Calculated properties

Compound; Space group; Method; Result
Sc2MgSi2; P4/mbm, #127; r²SCAN; "unscreened plasma energy of free electrons 2.80 eV; least unscreened plasma energy over polarisations 2.50 eV; lowest plasmon 15.45 eV; sunlight absorbed by an opaque piece 50 %; daylight through a 10 nm film 23 %; width of hyperbolic range 0.00 eV"
Mg7Cu2Ga2; C2/m; r²SCAN; "unscreened plasma energy of free electrons 5.25 eV; least unscreened plasma energy over polarisations 4.81 eV; lowest plasmon 12.24 eV; plasmonic quality −ε1/ε2 at 633 nm 1.2; sunlight absorbed by an opaque piece 20 %; daylight through a 10 nm film 18 %"
Cr2Co3Zn; P4/mmm, #123; r²SCAN; "unscreened plasma energy of free electrons 3.47 eV; least unscreened plasma energy over polarisations 2.30 eV; lowest plasmon 14.66 eV; sunlight absorbed by an opaque piece 40 %; daylight through a 10 nm film 12 %; width of hyperbolic range 0.00 eV"
Sc3IrIn3Ge2; P-62m; r²SCAN; "unscreened plasma energy of free electrons 2.80 eV; least unscreened plasma energy over polarisations 2.70 eV; lowest plasmon 14.31 eV; sunlight absorbed by an opaque piece 51 %; daylight through a 10 nm film 22 %; width of hyperbolic range 0.00 eV"